DFT results

At the r2SCAN level, Br_Te (next to 3 Zr) in ZrTaTe4 (P-3m1) (6.25% Br substitution) shows an electronic density of states near the Fermi level (within about 0.4 eV) of 0.473 states/eV per atom.

At the LDA level, Ag substituting for Ir (next to 3 Ga and 6 Th) in ThIrGa (P31m) (1 in 9) shows an electronic density of states near the Fermi level (within about 0.4 eV) of 0.620 states/eV per atom.

According to PBE, neutral H_i in CeMg2Si2-type BaPd2As2 (supercell of 30 atoms) has an electronic density of states near the Fermi level (within about 0.4 eV) of 0.368 states/eV per atom.

At the r2SCAN+D3(BJ)-ATM level, a neutral Au interstitial in Th3Au4 (R-3) (28-atom cell) shows an electronic density of states near the Fermi level (within about 0.4 eV) of 0.765 states/eV per atom.

According to WC, Fe8CN (Fm-3m) has an electronic density of states near the Fermi level (within about 0.4 eV) of 1.045 states/eV per atom, a spin polarization near the Fermi level of -39.29 % and a highest spin magnetic moment among all atomic sites of 2.761 μB.

According to PBEsol, a neutral Ti-on-Ta antisite in TiTaAl6 (Cmmm) (32-atom cell) has an electronic density of states near the Fermi level (within about 0.4 eV) of 0.351 states/eV per atom.

At the r2SCAN level, B2 ScRu (Pm-3m) shows an electronic density of states near the Fermi level (within about 0.4 eV) of 0.818 states/eV per atom.

According to PBE, Bi substituting for Se (next to 1 Sn and 2 Ti) in a sheet of TiSnSe4 (4.17% Bi) has an electronic density of states near the Fermi level (within about 0.4 eV) of 0.272 states/eV per atom.

According to PBEsol, Ga_Al (11-fold site) in Sc3Ta3Al2N2 (Amm2) (1/6 substitution) has an electronic density of states near the Fermi level (within about 0.4 eV) of 0.539 states/eV per atom.

According to LDA, neutral Si_Ge (site 1 of 2) in Si2CGe (R3m) (supercell of 32 atoms) has an electronic density of states near the Fermi level (within about 0.4 eV) of 0.200 states/eV per atom.

At the rVV10 level, ordered Ga0.5Al0.5Ni (Fm-3m) shows an electronic density of states near the Fermi level (within about 0.4 eV) of 0.463 states/eV per atom.

At the rSCAN level, ordered Ta1.5Nb1.5VN4 (P3m1) shows an electronic density of states near the Fermi level (within about 0.4 eV) of 0.105 states/eV per atom.

According to r2SCAN+SOC, Pb substituting for Ti (next to 2 C and 4 N) in Ti2CN (Pmmn) (12.5% Pb) has an electronic density of states near the Fermi level (within about 0.4 eV) of 0.351 states/eV per atom.

According to optB88-vdW, Te_Se (site 1 of 3) in ordered PtS0.5Se1.5 (P3m1) (1/12 substitution) has an electronic density of states near the Fermi level (within about 0.4 eV) of 0.248 states/eV per atom.

At the PBEsol level, Fe4CoPtNi2 (P4/mmm) shows an electronic density of states near the Fermi level (within about 0.4 eV) of 0.944 states/eV per atom, a spin polarization near the Fermi level of -22.71 % and a highest spin magnetic moment among all atomic sites of 2.594 μB.

At the PBEsol level, Pt_Au in PdAu (R-3m) (+1% (0001) biaxial strain ({111} of the parent cubic lattice), 6.25% Pt-doped) (remark: doubtful) shows an electronic density of states near the Fermi level (within about 0.4 eV) of 0.745 states/eV per atom.

According to r2SCAN, NdBi2O4Br (P4/mmm) has an electronic density of states near the Fermi level (within about 0.4 eV) of 0.282 states/eV per atom, a spin polarization near the Fermi level of 99.07 % and a highest spin magnetic moment among all atomic sites of 2.674 μB.

At the PBEsol level, neutral V_Ir in C15 ScIr2 (Fd-3m) (supercell of 24 atoms) shows an electronic density of states near the Fermi level (within about 0.4 eV) of 0.791 states/eV per atom.

At the LAK level, neutral V_N in MoN (P6_3/mmc) (supercell of 32 atoms) shows an electronic density of states near the Fermi level (within about 0.4 eV) of 0.410 states/eV per atom.

At the PBEsol level, Mn_Co in costibite CoSbS (Pmn2_1) (1/8 substitution) shows an electronic density of states near the Fermi level (within about 0.4 eV) of 0.331 states/eV per atom, a spin polarization near the Fermi level of -18.15 %, a net μ_spin per cell of 1.279 μB and a highest spin magnetic moment among all atomic sites of 1.319 μB.

According to LDA, Pd3Cu3In2 (Pmm2) has an electronic density of states near the Fermi level (within about 0.4 eV) of 0.332 states/eV per atom.

According to r2SCAN, Sc_Ti in TiNbSiGe (Cm) (1/8 substitution) has an electronic density of states near the Fermi level (within about 0.4 eV) of 0.438 states/eV per atom.

According to r2SCAN, Mo substituting for Ta (site 2 of 2) in Ta3WN4 (P-6m2) (1 in 12) has an electronic density of states near the Fermi level (within about 0.4 eV) of 0.302 states/eV per atom.

At the r2SCAN+D3(BJ)-ATM level, neutral V_S (site 1 of 2) in ordered HfS0.5Se0.5Te (Cm) (supercell of 24 atoms) shows an electronic density of states near the Fermi level (within about 0.4 eV) of 0.336 states/eV per atom.